At the HSE06 level, Ag8Al3Ga3 [Pm] shows a ΔHf of -0.02 eV/atom. According to PET-OMat-S (machine-learned potential), Zn2IrRuScMg [P1, No. 1] has a ΔHf of -0.34 eV/atom. According to rVV10, VPt3S2Se6 [Pm] has a ΔHf of -0.43 eV/atom. According to PET-MAD-S 1.6 (machine-learned potential), In2ScY2 [P4/mbm, No. 127] has a ΔHf of -0.56 eV/atom. At the rVV10 level, PtSnVS6 [Cm, No. 8] shows a ΔHf of -0.59 eV/atom. At the vdW-DF2 level, Pd2MoSi3 [Pmc2_1, No. 26] (remark: doubtful: it includes the strain energy of another functional's geometry) shows a ΔHf of -0.15 eV/atom. At the HSE06 level, Mg2SiGeO6 [C2/m, No. 12] shows a ΔHf of -2.41 eV/atom. At the PBEsol level, AlNiY3S7 [P6_3, No. 173] shows a ΔHf of -1.62 eV/atom. According to PBEsol, TiVO4 [P21/m] has a ΔHf of -2.72 eV/atom. At the PET-OMat-S (machine-learned potential) level, Na2KP [Pmmn, No. 59] shows a ΔHf of -0.30 eV/atom. According to PBEsol, AgCuCs2O2 [Fmmm, No. 69] has a ΔHf of -0.89 eV/atom. According to r²SCAN, Hf3Si2 [P4/mbm, No. 127] has a ΔHf of -0.84 eV/atom. According to r²SCAN, AuCoHf2 [P2_1/m, No. 11] has a ΔHf of -0.41 eV/atom. According to HSE06, Cu2SrSiS4 [I-42m, No. 121] has a ΔHf of -1.05 eV/atom. At the PBEsol level, In2Al3AgSe8 [P-4, No. 81] shows a ΔHf of -0.62 eV/atom. At the PET-OMat-S (machine-learned potential) level, Cd4AsSe2I [I-4, No. 82] shows a ΔHf of -0.48 eV/atom.